First-principles data

## alpha-alumina (R3̄c, no. 167), Sc_Al, neutral, 1e20 defects/cm³
HSE06 (partly with r2SCAN force constants) + T-matrix and Boltzmann transport results
remark: the same calculation in r2SCAN missed its lab check
average phonon-defect scattering rate at 2 THz due to force-constant changes only: 0.15 ns⁻¹
average phonon-defect scattering rate at 3 THz due to force-constant changes only: 0.82 ns⁻¹
average phonon-defect scattering rate at 4 THz due to force-constant changes only: 2.9 ns⁻¹
average phonon-defect scattering rate at 6 THz due to force-constant changes only: 27 ns⁻¹
average phonon-defect scattering rate at 8 THz due to force-constant changes only: 74 ns⁻¹
average phonon-defect scattering rate at 12 THz due to force-constant changes only: 75 ns⁻¹

## wurtzite ZnO (P63mc), Nb on Zn's site, charge +3, no free-carrier scattering, 1e20 defects/cm³
PBEsol (partly with r2SCAN force constants) + T-matrix and Boltzmann transport results
remark: the same calculation in r2SCAN missed its lab check on dopants that give free carriers; the defect's scattering is probably a little low; the change in the bonds probably reaches beyond the atoms calculated; the longest shear waves are probably too slow
average phonon-defect scattering rate at 0.5 THz due to force-constant changes only: 0.31 ns⁻¹
average phonon-defect scattering rate at 1 THz due to force-constant changes only: 3.1 ns⁻¹

## indium phosphide, Bᵢ, charge +1, no free-carrier scattering, 1e20 defects/cm³
HSE06 (partly with r2SCAN force constants) + T-matrix and Boltzmann transport results
remark: the same calculation in r2SCAN missed its lab check on dopants that give free carriers; the defect's scattering is probably a little low
average phonon-defect scattering rate at 0.5 THz due to force-constant changes only: 0.061 ns⁻¹
average phonon-defect scattering rate at 1 THz due to force-constant changes only: 2.5 ns⁻¹
average phonon-defect scattering rate at 1.5 THz due to force-constant changes only: 81 ns⁻¹
average phonon-defect scattering rate at 2 THz due to force-constant changes only: 51 ns⁻¹
average phonon-defect scattering rate at 3 THz due to force-constant changes only: 38 ns⁻¹

## cubic carbon (Fd3̄m, no. 227), Y_C, neutral, 1 unpaired electron, 1e20 defects/cm³
r2SCAN + T-matrix and Boltzmann transport results
remark: this method missed its lab check; leaves out scattering by the defect's spin or reorientation; rough, as a distortion around the defect is nearly unstable
average phonon-defect scattering rate at 4 THz due to force-constant changes only: 84 ns⁻¹
average phonon-defect scattering rate at 6 THz due to force-constant changes only: 200 ns⁻¹
average phonon-defect scattering rate at 8 THz due to force-constant changes only: 230 ns⁻¹
average phonon-defect scattering rate at 12 THz due to force-constant changes only: 210 ns⁻¹
average phonon-defect scattering rate at 16 THz due to force-constant changes only: 180 ns⁻¹
average phonon-defect scattering rate at 24 THz due to force-constant changes only: 140 ns⁻¹

## bixbyite indium oxide, Al_In, S6-symmetric In site, charge +2, no free-carrier scattering, 1e20 defects/cm³
r2SCAN + T-matrix and Boltzmann transport results
remark: this method missed its lab check on dopants that give free carriers; the defect's scattering is probably a little low
average phonon-defect scattering rate at 0.5 THz due to force-constant changes only: 0.14 ns⁻¹
average phonon-defect scattering rate at 1 THz due to force-constant changes only: 2.8 ns⁻¹
average phonon-defect scattering rate at 1.5 THz due to force-constant changes only: 23 ns⁻¹
average phonon-defect scattering rate at 2 THz due to force-constant changes only: 82 ns⁻¹
average phonon-defect scattering rate at 3 THz due to force-constant changes only: 110 ns⁻¹
average phonon-defect scattering rate at 4 THz due to force-constant changes only: 110 ns⁻¹

## gallium phosphide, S_P, charge +1, no free-carrier scattering, 1e20 defects/cm³
PBEsol (partly with r2SCAN force constants) + T-matrix and Boltzmann transport results
remark: the same calculation in r2SCAN missed its lab check on dopants that give free carriers; the defect's scattering is probably a little low
average phonon-defect scattering rate at 0.5 THz due to force-constant changes only: 0.0011 ns⁻¹
average phonon-defect scattering rate at 1 THz due to force-constant changes only: 0.022 ns⁻¹
average phonon-defect scattering rate at 1.5 THz due to force-constant changes only: 0.19 ns⁻¹
average phonon-defect scattering rate at 2 THz due to force-constant changes only: 1.6 ns⁻¹
average phonon-defect scattering rate at 3 THz due to force-constant changes only: 16 ns⁻¹

## 4H-silicon carbide, I_C, 4H polytype, hexagonal (h) C site, charge +3, no free-carrier scattering, 1e20 defects/cm³
r2SCAN + T-matrix and Boltzmann transport results
remark: this method missed its lab check on dopants that give free carriers; the defect's scattering is probably a little low
average phonon-defect scattering rate at 2 THz due to force-constant changes only: 0.12 ns⁻¹
average phonon-defect scattering rate at 3 THz due to force-constant changes only: 0.65 ns⁻¹
average phonon-defect scattering rate at 4 THz due to force-constant changes only: 2.3 ns⁻¹
average phonon-defect scattering rate at 6 THz due to force-constant changes only: 23 ns⁻¹
average phonon-defect scattering rate at 8 THz due to force-constant changes only: 190 ns⁻¹
average phonon-defect scattering rate at 12 THz due to force-constant changes only: 100 ns⁻¹

## zincblende boron phosphide (F4̄3m, no. 216), Cr_B, charge +1, 2 unpaired electrons, no free-carrier scattering, 1e20 defects/cm³
PBEsol (partly with r2SCAN force constants) + T-matrix and Boltzmann transport results
remark: the same calculation in r2SCAN missed its lab check on dopants that give free carriers; leaves out scattering by the defect's spin or reorientation; from a small supercell, whose images affect the defect strongly
average phonon-defect scattering rate at 1.5 THz due to force-constant changes only: 0.18 ns⁻¹
average phonon-defect scattering rate at 2 THz due to force-constant changes only: 0.61 ns⁻¹
average phonon-defect scattering rate at 3 THz due to force-constant changes only: 3.8 ns⁻¹
average phonon-defect scattering rate at 4 THz due to force-constant changes only: 22 ns⁻¹
average phonon-defect scattering rate at 6 THz due to force-constant changes only: 160 ns⁻¹
average phonon-defect scattering rate at 8 THz due to force-constant changes only: 150 ns⁻¹

## MgO (Fm-3m), Ge on Mg's site, charge +2, no free-carrier scattering, 1e20 defects/cm³
HSE06 (partly with r2SCAN force constants) + T-matrix and Boltzmann transport results
remark: the same calculation in r2SCAN missed its lab check on dopants that give free carriers; the defect's scattering is probably a little low
average phonon-defect scattering rate at 2 THz due to force-constant changes only: 0.20 ns⁻¹
average phonon-defect scattering rate at 3 THz due to force-constant changes only: 0.94 ns⁻¹
average phonon-defect scattering rate at 4 THz due to force-constant changes only: 2.5 ns⁻¹
average phonon-defect scattering rate at 6 THz due to force-constant changes only: 35 ns⁻¹
average phonon-defect scattering rate at 8 THz due to force-constant changes only: 89 ns⁻¹
average phonon-defect scattering rate at 12 THz due to force-constant changes only: 140 ns⁻¹

## gallium nitride, Liᵢ, charge +1, no free-carrier scattering, 1e20 defects/cm³
HSE06 (partly with r2SCAN force constants) + T-matrix and Boltzmann transport results
remark: the same calculation in r2SCAN missed its lab check on dopants that give free carriers; the defect's scattering is probably a little low
average phonon-defect scattering rate at 1 THz due to force-constant changes only: 0.019 ns⁻¹
average phonon-defect scattering rate at 1.5 THz due to force-constant changes only: 0.10 ns⁻¹
average phonon-defect scattering rate at 2 THz due to force-constant changes only: 0.34 ns⁻¹
average phonon-defect scattering rate at 3 THz due to force-constant changes only: 2.1 ns⁻¹
average phonon-defect scattering rate at 4 THz due to force-constant changes only: 13 ns⁻¹
average phonon-defect scattering rate at 6 THz due to force-constant changes only: 56 ns⁻¹

## aluminum arsenide, Sb_Al, neutral, 1e20 defects/cm³
r2SCAN + T-matrix and Boltzmann transport results
remark: this method missed its lab check
average phonon-defect scattering rate at 0.5 THz due to force-constant changes only: 0.27 ns⁻¹
average phonon-defect scattering rate at 1 THz due to force-constant changes only: 7.6 ns⁻¹
average phonon-defect scattering rate at 1.5 THz due to force-constant changes only: 240 ns⁻¹
average phonon-defect scattering rate at 2 THz due to force-constant changes only: 130 ns⁻¹
average phonon-defect scattering rate at 3 THz due to force-constant changes only: 72 ns⁻¹
average phonon-defect scattering rate at 4 THz due to force-constant changes only: 56 ns⁻¹

## aluminum nitride, Wᵢ, neutral, 1e20 defects/cm³
PBEsol (partly with r2SCAN force constants) + T-matrix and Boltzmann transport results
remark: the same calculation in r2SCAN missed its lab check; from a small supercell, whose images affect the defect strongly
average phonon-defect scattering rate at 2 THz due to force-constant changes only: 0.29 ns⁻¹
average phonon-defect scattering rate at 3 THz due to force-constant changes only: 1.6 ns⁻¹
average phonon-defect scattering rate at 4 THz due to force-constant changes only: 5.9 ns⁻¹
average phonon-defect scattering rate at 6 THz due to force-constant changes only: 150 ns⁻¹
average phonon-defect scattering rate at 8 THz due to force-constant changes only: 190 ns⁻¹
average phonon-defect scattering rate at 12 THz due to force-constant changes only: 280 ns⁻¹

## rhombohedral indium gallium zinc oxide (R3m, no. 160), W_In, ordered model, charge +3, no free-carrier scattering, 1e20 defects/cm³
r2SCAN + T-matrix and Boltzmann transport results
remark: this method missed its lab check on dopants that give free carriers; the defect's scattering is probably a little low; the change in the bonds probably reaches beyond the atoms calculated; the real, disordered material conducts heat much less well
average phonon-defect scattering rate at 0.5 THz due to force-constant changes only: 0.13 ns⁻¹
average phonon-defect scattering rate at 1 THz due to force-constant changes only: 1.8 ns⁻¹
average phonon-defect scattering rate at 1.5 THz due to force-constant changes only: 22 ns⁻¹
average phonon-defect scattering rate at 2 THz due to force-constant changes only: 150 ns⁻¹
average phonon-defect scattering rate at 3 THz due to force-constant changes only: 98 ns⁻¹
average phonon-defect scattering rate at 4 THz due to force-constant changes only: 130 ns⁻¹

## gallium arsenide, C_Ga, charge +1, no free-carrier scattering, 1e20 defects/cm³
r2SCAN + T-matrix and Boltzmann transport results
remark: this method missed its lab check on dopants that give free carriers; the defect's scattering is probably a little low
average phonon-defect scattering rate at 0.5 THz due to force-constant changes only: 0.0049 ns⁻¹
average phonon-defect scattering rate at 1 THz due to force-constant changes only: 0.12 ns⁻¹
average phonon-defect scattering rate at 1.5 THz due to force-constant changes only: 1.6 ns⁻¹
average phonon-defect scattering rate at 2 THz due to force-constant changes only: 18 ns⁻¹
average phonon-defect scattering rate at 3 THz due to force-constant changes only: 65 ns⁻¹
average phonon-defect scattering rate at 4 THz due to force-constant changes only: 14 ns⁻¹

## zincblende Ge₀.₅Si₀.₅ (F4̄3m, no. 216), Pᵢ, ordered model, charge +1, no free-carrier scattering, 1e20 defects/cm³
PBEsol (partly with r2SCAN force constants) + T-matrix and Boltzmann transport results
remark: the same calculation in r2SCAN missed its lab check on dopants that give free carriers; from a small supercell, whose images affect the defect strongly; the real, disordered material conducts heat much less well; the force constants are rough
average phonon-defect scattering rate at 0.5 THz due to force-constant changes only: 0.0060 ns⁻¹
average phonon-defect scattering rate at 1 THz due to force-constant changes only: 0.12 ns⁻¹
average phonon-defect scattering rate at 1.5 THz due to force-constant changes only: 1.4 ns⁻¹
average phonon-defect scattering rate at 2 THz due to force-constant changes only: 95 ns⁻¹
average phonon-defect scattering rate at 3 THz due to force-constant changes only: 86 ns⁻¹
average phonon-defect scattering rate at 4 THz due to force-constant changes only: 140 ns⁻¹

## indium arsenide, C_In, charge +1, no free-carrier scattering, 1e20 defects/cm³
r2SCAN + T-matrix and Boltzmann transport results
remark: this method missed its lab check on dopants that give free carriers; the defect's scattering is probably a little low; the host's gap nearly or wholly closes in this functional
average phonon-defect scattering rate at 0.5 THz due to force-constant changes only: 0.045 ns⁻¹
average phonon-defect scattering rate at 1 THz due to force-constant changes only: 2.7 ns⁻¹
average phonon-defect scattering rate at 1.5 THz due to force-constant changes only: 42 ns⁻¹
average phonon-defect scattering rate at 2 THz due to force-constant changes only: 78 ns⁻¹

## α-Ga2O3 (R-3c), Al on Ga's site, neutral, 1e20 defects/cm³
PBEsol (partly with r2SCAN force constants) + T-matrix and Boltzmann transport results
remark: the same calculation in r2SCAN missed its lab check
average phonon-defect scattering rate at 1.5 THz due to force-constant changes only: 0.031 ns⁻¹
average phonon-defect scattering rate at 2 THz due to force-constant changes only: 0.14 ns⁻¹
average phonon-defect scattering rate at 3 THz due to force-constant changes only: 1.4 ns⁻¹
average phonon-defect scattering rate at 4 THz due to force-constant changes only: 6.9 ns⁻¹
average phonon-defect scattering rate at 6 THz due to force-constant changes only: 5.5 ns⁻¹
average phonon-defect scattering rate at 8 THz due to force-constant changes only: 8.7 ns⁻¹

## silicon, Se_Si, charge +2, no free-carrier scattering, 1e20 defects/cm³
r2SCAN + T-matrix and Boltzmann transport results
remark: this method missed its lab check on dopants that give free carriers
average phonon-defect scattering rate at 1 THz due to force-constant changes only: 0.023 ns⁻¹
average phonon-defect scattering rate at 1.5 THz due to force-constant changes only: 0.13 ns⁻¹
average phonon-defect scattering rate at 2 THz due to force-constant changes only: 0.47 ns⁻¹
average phonon-defect scattering rate at 3 THz due to force-constant changes only: 3.8 ns⁻¹
average phonon-defect scattering rate at 4 THz due to force-constant changes only: 31 ns⁻¹
average phonon-defect scattering rate at 6 THz due to force-constant changes only: 22 ns⁻¹

## m-hafnium oxide, Ti_Hf, neutral, 1e20 defects/cm³
r2SCAN + T-matrix and Boltzmann transport results
remark: this method missed its lab check; the host's anharmonic force constants fit less well than usual
average phonon-defect scattering rate at 1.5 THz due to force-constant changes only: 0.84 ns⁻¹
average phonon-defect scattering rate at 2 THz due to force-constant changes only: 4.9 ns⁻¹
average phonon-defect scattering rate at 3 THz due to force-constant changes only: 36 ns⁻¹
average phonon-defect scattering rate at 4 THz due to force-constant changes only: 30 ns⁻¹
average phonon-defect scattering rate at 6 THz due to force-constant changes only: 32 ns⁻¹
average phonon-defect scattering rate at 8 THz due to force-constant changes only: 46 ns⁻¹

## beta-silicon nitride, Asᵢ, charge +2, 1 unpaired electron, no free-carrier scattering, 1e20 defects/cm³
PBEsol (partly with r2SCAN force constants) + T-matrix and Boltzmann transport results
remark: the same calculation in r2SCAN missed its lab check on dopants that give free carriers; the defect's scattering is probably a little low; leaves out scattering by the defect's spin or reorientation; this method makes the pure crystal's conductivity far too high; rough, as an atom is too loosely held to be harmonic
average phonon-defect scattering rate at 2 THz due to force-constant changes only: 0.66 ns⁻¹
average phonon-defect scattering rate at 3 THz due to force-constant changes only: 5.2 ns⁻¹
average phonon-defect scattering rate at 4 THz due to force-constant changes only: 6.0 ns⁻¹
average phonon-defect scattering rate at 6 THz due to force-constant changes only: 46 ns⁻¹
average phonon-defect scattering rate at 8 THz due to force-constant changes only: 100 ns⁻¹
average phonon-defect scattering rate at 12 THz due to force-constant changes only: 110 ns⁻¹

## zincblende boron arsenide, O_As, charge -1, 2 unpaired electrons, O relaxed off the site, no free-carrier scattering, 1e20 defects/cm³
r2SCAN + T-matrix and Boltzmann transport results
remark: this method missed its lab check on dopants that give free carriers; leaves out scattering by the defect's spin or reorientation
average phonon-defect scattering rate at 1.5 THz due to force-constant changes only: 0.89 ns⁻¹
average phonon-defect scattering rate at 2 THz due to force-constant changes only: 3.4 ns⁻¹
average phonon-defect scattering rate at 3 THz due to force-constant changes only: 89 ns⁻¹
average phonon-defect scattering rate at 4 THz due to force-constant changes only: 130 ns⁻¹
average phonon-defect scattering rate at 6 THz due to force-constant changes only: 75 ns⁻¹
average phonon-defect scattering rate at 8 THz due to force-constant changes only: 79 ns⁻¹

## cubic boron nitride (F4̄3m, no. 216), Fe_B, neutral, 5 unpaired electrons, 1e20 defects/cm³
PBEsol (partly with r2SCAN force constants) + T-matrix and Boltzmann transport results
remark: the same calculation in r2SCAN missed its lab check; leaves out scattering by the defect's spin or reorientation
average phonon-defect scattering rate at 3 THz due to force-constant changes only: 0.16 ns⁻¹
average phonon-defect scattering rate at 4 THz due to force-constant changes only: 0.53 ns⁻¹
average phonon-defect scattering rate at 6 THz due to force-constant changes only: 3.3 ns⁻¹
average phonon-defect scattering rate at 8 THz due to force-constant changes only: 16 ns⁻¹
average phonon-defect scattering rate at 12 THz due to force-constant changes only: 190 ns⁻¹
average phonon-defect scattering rate at 16 THz due to force-constant changes only: 120 ns⁻¹

## wurtzite beryllium oxide (P6₃mc, no. 186), Si_Be, neutral, 1e20 defects/cm³
r2SCAN + T-matrix and Boltzmann transport results
remark: this method missed its lab check
average phonon-defect scattering rate at 3 THz due to force-constant changes only: 61 ns⁻¹
average phonon-defect scattering rate at 4 THz due to force-constant changes only: 110 ns⁻¹
average phonon-defect scattering rate at 6 THz due to force-constant changes only: 180 ns⁻¹
average phonon-defect scattering rate at 8 THz due to force-constant changes only: 150 ns⁻¹
average phonon-defect scattering rate at 12 THz due to force-constant changes only: 130 ns⁻¹
average phonon-defect scattering rate at 16 THz due to force-constant changes only: 150 ns⁻¹

## germanium, Al_Ge, charge -1, no free-carrier scattering, 1e20 defects/cm³
PBEsol (partly with r2SCAN force constants) + T-matrix and Boltzmann transport results
remark: the same calculation in r2SCAN missed its lab check on dopants that give free carriers; the host's gap nearly or wholly closes in this functional
average phonon-defect scattering rate at 0.5 THz due to force-constant changes only: 0.010 ns⁻¹
average phonon-defect scattering rate at 1 THz due to force-constant changes only: 0.20 ns⁻¹
average phonon-defect scattering rate at 1.5 THz due to force-constant changes only: 2.3 ns⁻¹
average phonon-defect scattering rate at 2 THz due to force-constant changes only: 23 ns⁻¹
average phonon-defect scattering rate at 3 THz due to force-constant changes only: 17 ns⁻¹
average phonon-defect scattering rate at 4 THz due to force-constant changes only: 0.83 ns⁻¹